According to harmonic transition-state theory on rev-vdW-DF2, the decomposition of AlH(CH3)2* to Al(CH3)2* + H* over Al/Ir-terminated IrAl(110) in the presence of coadsorbed CH3 (7.8 nm⁻²) (1.02 nm² cell) (remark: this method missed its lab check on clean surfaces' barriers; the surface itself rearranges; the layer rearranges into a higher form than its reference, and a lower one may exist; any barrier to entering the layer is left out) has a log10 γ (reaction probability per gas-phase collision with the surface, no blocking by the layer, 300 °C) of -9.6.

According to RPBE//rev-vdW-DF2, Co(Me-amd)2 adsorbed on Co/Si-terminated CoSi(100) precovered with 5.1 CH3 per nm² (1.56 nm² cell, Me-amd: N,N'-dimethylacetamidinate) (remark: the same calculation in rev-vdW-DF2 missed its lab check on clean surfaces) has a chemisorption or physisorption energy (negative if bound) of 0.34 eV and a change in adsorption energy relative to the clean surface (positive = weaker binding) of 2.76 eV.

According to r2SCAN, an In atom (bonded to 6 O; 3.34 Å from the defect) at two interstitial H from a split H2 (charge 0; as one H on metal and a hydroxyl; the metals nearest to either H are Zn at 1.7 Å, Zn at 1.8 Å, In at 2.7 Å, Zn at 2.7 Å and Zn at 2.7 Å) in amorphous In-Ga-Zn oxide (In:Ga:Zn = 5:1:6) (remark: such values missed their lab check, which had only other elements; a learned potential made the glass) has a C_Q (e²qQ/h) of ¹¹⁵In of 155 MHz and a quadrupole asymmetry parameter η of 0.36.

According to TASK, interstitial H near the Ge(001)/SiO2 interface (7.2 Å into the Ge from interface 2, bonded to 2 Ge at charge +1, bonded to 1 Ge at charge -1) (remark: one site in one model; the same calculation in HSE06 missed its lab check) has a spacing of the (q/q−1) and (q+1/q) charge transition levels, U_eff = ε(q/q−1) − ε(q+1/q), at q = 0 of -0.01 eV.

At the PBEsol molecular dynamics level, one impact of a neutral 25 eV N atom on monolayer of MoS2 (incident along the normal, on a line that passes 1.44 Å from S at the top and 1.89 Å from S at the top, slab at 0 K) (remark: not checked against measurements; one trajectory, not a mean) shows a largest energy transferred to a single slab atom of 1.57 eV.

According to PBEsol, Cl randomly substituted for Si in RuSi (Pm-3m, #221) (6.1 per 100 lattice sites, or 12% of the Si sites) has a g(EF), electronic density of states per atom at the Fermi level of 0.32 states/(eV atom).

At the optB88-vdW//rev-vdW-DF2 level, the reaction Sc(MeCp)3(g) + 1/3 Si3H8(g) → ScSi(s) + 3 cyclo[C(CH2)CHCHCHCH](g) + 17/6 H2(g) (remark: this method missed its lab check, putting depositions too far uphill) shows an electronic reaction energy ΔEr of 5.42 eV, a Gibbs reaction energy at 200 °C, all gases at 1 bar each of 2.00 eV, a Gibbs reaction energy at 300 °C, all gases at 1 bar each of 1.40 eV and a Gibbs reaction energy at 400 °C, all gases at 1 bar each of 0.80 eV.

At the LAK on r2SCAN geometries level, an O atom (bonded to 3 Ga at 1.85 to 1.88 Å) (the higher in coupling of 2 such) in Ga2O3 (amorphous) (defect-free, quenched sample 8) (remark: such values missed their lab check; a learned potential made the glass) shows a ¹⁷O C_Q of 5.01 MHz.